Q: What does transition-state theory on HSE06-D3(BJ)//r2SCAN+rVV10 (no better than guessing on published processes) give for the initial uptake of SiHCl3 with no inhibitor on bare buckled-dimer Ge(100)-p(2×2) vs a-SiO2 (4.1 OH/nm²) (precursor pressure of 10 Pa) (remark: r2SCAN+rVV10 missed its lab check on sticking probabilities; first steps on ideal surfaces, not a film's selectivity; one patch of a glass that a learned potential made; the slab has a lower form; this approach missed its lab check on selectivity)?
A: The rate of uptake on bare germanium normalised to that on SiO2 (log10 of the ratio, 400 °C) is 3.8.